Mg at the Cu(111)/Al-terminated wurtzite AlN(0001) coincidence interface, one solute atom per 0.72 nm², matched at 13:9 surface cells, rotated by 13.9°, AlN strained by -2.2% and -2.2% by PBEsol (remark: the same calculation in r2SCAN missed its lab check; an idealized interface, with no sites tried inside the AlN; the conductor would break within itself first) -> change in ideal work of separation per segregant atom, Rice-Wang thermodynamic model, segregant on the Cu fracture surface (negative if embrittling) -0.52 eV
Zn at the Mo(110)/Ru(0001) coincidence interface, one solute atom per 1.05 nm², matched at 15:16 surface cells, rotated by 24.7°, Ru strained by 3% and 0.9% by RPBE (remark: the same calculation in r2SCAN missed its lab check; an idealized interface, with no sites tried inside the Ru) -> change in ideal work of separation per segregant atom, Rice-Wang thermodynamic model, segregant on the Ru fracture surface (negative if embrittling) -0.52 eV
Ti at a Ru site of the [1-10] Σ9 (221) symmetric tilt grain boundary in RuAl with the CsCl structure, one solute atom per 0.80 nm² by r2SCAN (remark: not checked against measurements; the fracture surfaces are metastable) -> Rice-Wang change in work of separation per solute atom, solute at its most stable site on either fracture surface (negative if embrittling) -0.25 eV, change in ideal work of separation per area, solute in its most stable free-surface site on either side -0.05 J m-2, surface segregation energy from a substitutional site in bulk RuAl, solute at its most stable site on either fracture surface (negative if bound) -1.19 eV
B at the Σ17 (530)[001] symmetric tilt boundary in bcc W, one solute atom per 0.88 nm² by RPBE (remark: only its sign in r2SCAN was checked against measurements) -> Rice-Wang change in work of separation per solute atom, solute at its most stable site on either fracture surface (negative if embrittling) -0.01 eV
Mn at the Ir(111)/TiN(111) coincidence interface with N-terminated TiN, one solute atom per 1.02 nm², matched at 16:13 surface cells, rotated by 13.9°, TiN strained by 0.8% and 0.8% by r2SCAN (remark: this method missed its lab check; an idealized interface, with no sites tried inside the TiN) -> change in ideal work of separation per segregant atom, Rice-Wang thermodynamic model, segregant on the Ir fracture surface (negative if embrittling) -0.77 eV, W_sep(segregated) − W_sep(clean), solute on the Ir free surface -0.12 J m-2
Ta substituting for Ni at the Σ9 (221)[1-10] symmetric tilt grain boundary in CsCl-type NiAl, one solute atom per 0.74 nm² by RPBE (remark: not checked against measurements; may depend strongly on the coverage; the cut leaves faces that lie above the crystal's plain ones) -> solute-induced change in the work of separation per solute atom in the Rice-Wang model, solute staying where cleavage leaves it (negative = embrittling) 0.50 eV
Mg at the Σ13 (431) symmetric tilt grain boundary about [-111] in fcc Cu, one solute atom per 0.98 nm² by r2SCAN (remark: only its sign was checked against measurements) -> solute-induced change in the work of separation per solute atom in the Rice-Wang model, solute staying where cleavage leaves it (negative = embrittling) 0.04 eV, W_sep(segregated) − W_sep(clean), as-cleaved solute position 0.01 J m-2
Mn substituting for Si at the coincidence interface of tetragonal MoSi2(110) with Ti-terminated TiN(111), one solute atom per 0.71 nm², matched at 4:9 surface cells, rotated by 0.1°, TiN strained by 0.9% and 0.6% by r2SCAN (remark: this method missed its lab check; an idealized interface, with no sites tried inside the TiN; the conductor would break within itself first) -> Δ(2γ_int) per solute atom in the Rice-Wang model, solute on the TiN fracture surface (negative = embrittling) 0.71 eV, W_sep(segregated) − W_sep(clean) per unit area, solute on the TiN fracture surface 0.16 J m-2
P at the Mo(110)/Ti(0001) coincidence interface, one solute atom per 1.05 nm², matched at 15:14 surface cells, rotated by 0.4°, Ti strained by 1.4% and -0.6% by RPBE (remark: the same calculation in r2SCAN missed its lab check; an idealized interface, with no sites tried inside the Ti; the partner has distorted; the host has moments that may be an artifact) -> change in ideal work of separation per segregant atom, Rice-Wang thermodynamic model, segregant on the Ti fracture surface (negative if embrittling) 0.24 eV
Pd located at the Σ7 (0001) twist grain boundary of hcp Ru, one solute atom per 1.33 nm² by PBEsol (remark: only its sign in r2SCAN was checked against measurements) -> Rice-Wang change in work of separation per solute atom, solute at its most stable site on either fracture surface (negative if embrittling) -0.41 eV
germanium at the coincidence-lattice interface of molybdenum (110) with the tantalum-terminated (0001) face of WC-type TaN, one solute atom per 1.05 nm², matched at 15:14 surface cells, rotated by 0.4°, TaN strained by 1.4% and -0.7% by r2SCAN (remark: this method missed its lab check; an idealized interface, with no sites tried inside the TaN; the host has moments that may be an artifact) -> Δ(2γ_int) per solute atom in the Rice-Wang model, solute on the TaN fracture surface (negative = embrittling) -0.78 eV, W_sep(segregated) − W_sep(clean) per unit area, solute on the TaN fracture surface -0.12 J m-2
Ge-doped Σ13 (510)[001] symmetric tilt grain boundary in bcc Mo, one solute atom per 0.76 nm² by RPBE (remark: only its sign in r2SCAN was checked against measurements) -> Rice-Wang change in work of separation per solute atom, solute at its most stable site on either fracture surface (negative if embrittling) -1.33 eV
Rh(111)/Ru(0001) (coherent interface, interfacial solute: Al), one solute atom per 0.75 nm², matched at 1:1 surface cells, rotated by 0°, Ru strained by -0.6% and -0.6% by RPBE (remark: the same calculation in r2SCAN missed its lab check; an idealized interface, with no sites tried inside the Ru; the conductor would break within itself first) -> change in ideal work of separation per segregant atom, Rice-Wang thermodynamic model, segregant on the Ru fracture surface (negative if embrittling) 1.30 eV
substitutional Ru_Al at the coincidence boundary between NiAl (110) and bcc Ta (110), one solute atom per 0.70 nm², matched at 2:3 surface cells, rotated by 0°, Ta strained by 0.1% and 0.1% by RPBE (remark: the same calculation in r2SCAN missed its lab check; an idealized interface, with no sites tried inside the Ta; the conductor would break within itself first) -> change in ideal work of separation per segregant atom, Rice-Wang thermodynamic model, segregant on the Ta fracture surface (negative if embrittling) 0.98 eV
P solute at the Mo(110)∥BLG coincidence-lattice interface, one solute atom per 1.12 nm², matched at 16:22 surface cells, rotated by 6.2°, graphene strained by -0.1% and -2.6% by rev-vdW-DF2 (remark: the same calculation in r2SCAN missed its lab check; an idealized interface, with no sites tried inside the graphene) -> change in ideal work of separation per segregant atom, Rice-Wang thermodynamic model, segregant on the Mo fracture surface (negative if embrittling) -0.47 eV
substitutional Ag at the Rh site of the Σ5 (310)[001] symmetric tilt grain boundary in CsCl-type RhAl, one solute atom per 0.84 nm² by RPBE (remark: not checked against measurements) -> Rice-Wang change in work of separation per solute atom, solute at its most stable site on either fracture surface (negative if embrittling) -1.07 eV